DFT results

rock salt zirconium monocarbide [Fm3̄m]; DFT-LDA; ρ_calc: 6.86 g/cm³; energy relative to the most stable decomposition products: -60 meV atom⁻¹; D(EF): 0.15 per eV per atom [expt.: density = 6730 kg/m³, or 6.73 g/cm³]
orthorhombic HfTa₂B₂ [Immm]; r²SCAN; ρ_calc: 12.75 g/cm³; cohesive energy per atom: 7.42 eV atom⁻¹; D(EF): 0.447 per eV per atom
orthorhombic Cu₂CdGeSe₂S₂ [Pmn2₁]; r²SCAN; ρ_calc: 5.19 g/cm³; energy relative to the most stable decomposition products: 13 meV atom⁻¹; cohesive energy per atom: 3.42 eV atom⁻¹
Sr4CaO5 [I4/m]; r²SCAN; ρ_calc: 4.74 g/cm³; energy relative to the most stable decomposition products: 20 meV atom⁻¹; cohesive energy per atom: 5.34 eV atom⁻¹
hexagonal Zr₂Ga₃C₄ [P6₃/mmc]; r²SCAN; ρ_calc: 6.52 g/cm³; energy relative to the most stable decomposition products: 252 meV atom⁻¹; cohesive energy per atom: 5.80 eV atom⁻¹; D(EF): 0.12 per eV per atom
orthorhombic Cs₂AgVS₄ [Fddd]; r²SCAN; ρ_calc: 3.63 g/cm³; energy relative to the most stable decomposition products: -44 meV atom⁻¹; cohesive energy per atom: 3.75 eV atom⁻¹
rhombohedral La₂MgVO₆ [R3̄]; r²SCAN; ρ_calc: 6.28 g/cm³; energy relative to the most stable decomposition products: -17 meV atom⁻¹; cohesive energy per atom: 6.47 eV atom⁻¹
stannite-type Cu₂HgSnSe₄; r²SCAN; ρ_calc: 6.41 g/cm³; energy relative to the most stable decomposition products: -1 meV atom⁻¹; cohesive energy per atom: 3.04 eV atom⁻¹ [expt.: density = 6.514 g/cm³ (tetragonal, calculated from lattice parameters, X-ray)]
monoclinic hafnium triselenide [P2₁/m]; r2SCAN+rVV10; ρ_calc: 7.30 g/cm³; energy relative to the most stable decomposition products: -14 meV atom⁻¹; cohesive energy per atom: 4.88 eV atom⁻¹
rhombohedral cobalt(II) titanate [R3̄]; r²SCAN; ρ_calc: 5.04 g/cm³; energy relative to the most stable decomposition products: 6 meV atom⁻¹; cohesive energy per atom: 6.04 eV atom⁻¹ [expt.: density = 5 g/cm³]
monoclinic Sr₂P₂S₆ [P2₁/c]; r²SCAN; ρ_calc: 2.94 g/cm³; energy relative to the most stable decomposition products: -63 meV atom⁻¹; cohesive energy per atom: 4.13 eV atom⁻¹
trigonal GaSiO₃ [P3̄1m]; r²SCAN; ρ_calc: 4.24 g/cm³; energy relative to the most stable decomposition products: 59 meV atom⁻¹; cohesive energy per atom: 5.67 eV atom⁻¹
ScAl3N4 [Amm2]; r²SCAN; ρ_calc: 3.31 g/cm³; energy relative to the most stable decomposition products: 201 meV atom⁻¹; cohesive energy per atom: 5.81 eV atom⁻¹
monoclinic Y₄CoSe₃ [P2/c]; r²SCAN; ρ_calc: 5.59 g/cm³; energy relative to the most stable decomposition products: 30 meV atom⁻¹; cohesive energy per atom: 5.15 eV atom⁻¹
tetragonal ordered Cd₀.₂Zn₀.₈Te [I4̄]; r2SCAN+rVV10; ρ_calc: 5.74 g/cm³; energy relative to the most stable decomposition products: 4 meV atom⁻¹; cohesive energy per atom: 2.58 eV atom⁻¹
orthorhombic HfNbNi₆ [Pmm2]; r²SCAN; ρ_calc: 10.48 g/cm³; energy relative to the most stable decomposition products: 36 meV atom⁻¹; cohesive energy per atom: 5.44 eV atom⁻¹; D(EF): 0.60 per eV per atom
monoclinic Li₃FeCr₂O₆ [C2/m]; r2SCAN+U; ρ_calc: 4.32 g/cm³; energy relative to the most stable decomposition products: 9 meV atom⁻¹
triclinic ordered CuIn₀.₅Al₀.₅SeS [P1]; r2SCAN+rVV10; ρ_calc: 4.84 g/cm³; energy relative to the most stable decomposition products: 41 meV atom⁻¹; cohesive energy per atom: 3.98 eV atom⁻¹
monoclinic LuMnSn₂ [P2₁/m]; r²SCAN; ρ_calc: 8.33 g/cm³; energy relative to the most stable decomposition products: 195 meV atom⁻¹; cohesive energy per atom: 3.74 eV atom⁻¹; D(EF): 0.54 per eV per atom
hexagonal KDyS₂ [P6₃/mmc]; r²SCAN; ρ_calc: 4.27 g/cm³; energy relative to the most stable decomposition products: -204 meV atom⁻¹
orthorhombic Mg₂Rh₃P [Cmmm], ISPIN = 1; r²SCAN; ρ_calc: 7.78 g/cm³; cohesive energy per atom: 4.47 eV atom⁻¹; D(EF): 0.394 per eV per atom
triclinic LaIn₁₅Te₈Se₁₆ [P1], ISPIN = 1; HSEsol; ρ_calc: 4.99 g/cm³
monoclinic K₂Ag₂SnSe₄ [P2/c]; r2SCAN+rVV10; ρ_calc: 4.89 g/cm³; energy relative to the most stable decomposition products: -2 meV atom⁻¹; cohesive energy per atom: 3.23 eV atom⁻¹ [expt.: K2Ag2SnSe4 (monoclinic): density = 4.845 g/cm³ (single crystal, from X-ray cell)]
rhombohedral Mn₁₂Ge₅ [R32]; r²SCAN; ρ_calc: 6.67 g/cm³; energy relative to the most stable decomposition products: 26 meV atom⁻¹; cohesive energy per atom: 3.56 eV atom⁻¹; D(EF): 0.40 per eV per atom